DFT results

CsCu2Se3 (Cmcm)
functional: r2SCAN+rVV10
density: 5.30 g/cm³
energy above competing phases: 32 meV/atom
cohesive energy: 3.40 eV/atom
states at Fermi level: 0.36 per eV per atom

LiSc2O3 (Cmmm)
functional: r2SCAN meta-GGA
theoretical band gap: 0.00 eV

AgCuInGaTe4 (I-4), (101) surface
functional: r2SCAN+rVV10
surface energy: 0.47 J/m2

Mg32SiC15 (Im-3m)
functional: r2SCANh
density: 2.49 g/cm³
energy above competing phases: 187 meV/atom

Rh2Be2Zn (I4/mmm), (001) surface
functional: the study of adsorption in HSE06+D4 (starting from r2SCAN's structures)
adsorption energy of H by HSE06+D4: -0.51 eV
adsorption energy of CO by HSE06+D4: -1.322 eV
adsorption energy of H less that of CO by HSE06+D4: 0.82 eV

Lu2Te3 (Fddd), start: r²SCAN, carriers: electrons
functional: G0W0@r2SCAN, with spin-orbit coupling where it matters, averaged at 300 K, over all directions
mean electron mass by G0W0: 0.32 mₑ

NaAlW2O8 (C2/c)
functional: r2SCAN+U
shear modulus: 24 GPa
Young's modulus: 61 GPa

Sr2Ir3O8 (R-3m)
functional: r2SCAN meta-GGA
formation energy: -1.59 eV/atom

Ga2BiAs (P-4m2)
functional: r2SCAN+rVV10
formation energy: -0.15 eV/atom

MgHf3Pt2 (Pmc21)
functional: r2SCAN meta-GGA
shear modulus: 38 GPa
Young's modulus: 105 GPa

ScGa7Nb8O32 (Cm)
functional: r2SCANh
theoretical band gap: 4.89 eV

SrPd3O6 (Cmmm)
functional: r2SCAN meta-GGA
shear modulus: 64 GPa
Young's modulus: 170 GPa

TaAl (Cmmm)
functional: r2SCAN meta-GGA
shear modulus: 67 GPa
Young's modulus: 178 GPa

YTeF (Cmcm)
functional: HSE06 hybrid DFT
theoretical band gap: 2.14 eV

Na2ZrI6 (R-3)
functional: HSE06+D3
theoretical least direct gap: 2.57 eV
theoretical band gap with spin-orbit coupling: 2.21 eV
density: 4.72 g/cm³
energy above competing phases: -2 meV/atom

Zn2SnGeP4 (I-4)
functional: the study of doping limits (r2SCAN, against HSE06's band edges)
n-type doping limit below the conduction-band bottom: 0.39 eV
p-type doping limit above the valence-band top: -0.03 eV